First-principles data

Crystal & Space group & Method & Remark & me* [m_0] \\
\hline
RaSnF6 & R-3 & DFT-PBEsol & - & 0.55 \\
BaMg2SbBi & P3m1 & DFT-PBEsol & - & 0.31 \\
CsYSe2 & R3m & DFT (LDA) & - & 0.53 \\
Sn2F3Cl & Cmcm & DFT-PBEsol & - & 0.62 \\
SrPbHgO2ICl & Cm & DFT-r2SCAN & - & 1.19 \\
In2SnSe5 & P1 & HISS & - & 0.23 \\
LaLuSi2O7 & C2 & MGGAC & - & 0.60 \\
K4PdPtS4 & Cm & DFT-r2SCAN & doubtful & 0.96 \\
NaLi3Cu4S4 & C2/m & DFT-r2SCAN & - & 0.20 \\
Cs4SiGeS6 & Cm & DFT-PBEsol & doubtful & 1.84 \\
KRb3Br4F4 & Amm2 & DFT-PBEsol & - & 1.01 \\
Hg3Zn3Se3STe2 & Cm & r2SCAN+D3(BJ) & - & 0.05 \\